| crystal | theory | remark | binding energy of the free neutral atom to the sheet (positive if bound) [eV] |
|---|---|---|---|
| interstitial Hf inside the layer in free-standing monolayer 1T-HfS2 | r2SCAN+rVV10 | depends on the cell's size; a carrier spreads over the cell; the same atoms are lower as another defect; not checked against measurements | 4.52 |
| interstitial Cr inside the layer in free-standing monolayer 2H-WSe2 | hybrid DFT (HSE06) | the same atoms are lower as another defect; not checked against measurements | -1.69 |
| single In atom adsorbed on a suspended 2H-MoSe2 monolayer | hybrid DFT (HSE06) | not checked against measurements | 0.95 |
| single Na atom adsorbed on a suspended 2H-MoTe2 monolayer | hybrid DFT (HSE06) | not checked against measurements | 1.04 |
| S_ads on the Se surface of free-standing monolayer 2H-MoSSe (Janus) | rev-vdW-DF2 | not checked against measurements | 1.84 |
| single Ag atom adsorbed on a suspended 2H-WS2 monolayer | rev-vdW-DF2 | not checked against measurements | 0.58 |
| Si_i (intralayer) in free-standing monolayer 2H-MoS2 | r2SCAN+rVV10 | the same atoms are lower as another defect; not checked against measurements | 0.63 |
| an adatom of Al on free-standing monolayer 1T-HfSe2 | hybrid DFT (HSE06) | depends on the cell's size; not checked against measurements | 2.04 |
| substrate-free 1L black phosphorus (phosphorene) with one adsorbed S atom | rev-vdW-DF2 | not checked against measurements | 3.11 |
| freestanding 1T-ZrSe2 monolayer with one Cl adatom | rev-vdW-DF2 | depends on the cell's size; not checked against measurements | 1.79 |
| Pd_ad on free-standing ML h-BN | rev-vdW-DF2 | not checked against measurements | 1.13 |
| freestanding 1T-PtSe2 monolayer with one Bi adatom | r2SCAN+rVV10 | depends on the cell's size; not checked against measurements | 0.97 |
| freestanding 1T-SnS2 monolayer with one F adatom | rev-vdW-DF2 | the same atoms are lower as another defect; not checked against measurements | 1.96 |
| bismuth ad-atom on a free-standing GaSe sheet one layer thick | r2SCAN+rVV10 | not checked against measurements | 0.24 |
| tin ad-atom on a free-standing GaS sheet one layer thick | hybrid DFT (HSE06) | not checked against measurements | 0.48 |
| an adatom of K on free-standing monolayer 1T-ZrS2 | r2SCAN+rVV10 | depends on the cell's size; not checked against measurements | 3.09 |
| adatom of Se on free-standing puckered monolayer SnSe | r2SCAN+rVV10 | not checked against measurements | 2.31 |
| an adatom of Cl on free-standing monolayer PdSe2 (pentagonal) | rev-vdW-DF2 | not checked against measurements | 1.62 |
| an adatom of Au on the Se face on free-standing monolayer WSSe (Janus 2H) | hybrid DFT (HSE06) | not checked against measurements | 0.39 |